DFT results

| Crystal | Symmetry | Case | experiment | Method | Remark | Result |
|---|---|---|---|---|---|---|
| NpAl$_{3}$ | Pm$\bar{3}$m, #221 | uniaxially strained by +4.5% along [110] | unstrained NpAl3 (AuCu3 type, Pm-3m): ordered moment = 1.2 μB (for Np, neutron diffraction or Mössbauer) | LDA+SOC | not the ground state | density of states within about 0.2 eV of the Fermi level 1.401 states/eV per atom; largest spin moment on one atom 2.921 μB; largest orbital moment on one atom, in size 3.064 μB |
| NaZr$_{3}$O$_{6}$ | Cm, #8 | - | - | GGA-PBEsol | - | volume 12.7 Å³/atom |
| FeCoAl | I4mm, #107 | - | - | r²SCAN | - | net moment 1.37 μB/atom |
| Cs$_{2}$YInI$_{6}$ | P4/mmm, #123 | - | - | MACE-MPA-0 (machine-learned potential) | - | energy of formation -1.38 eV/atom |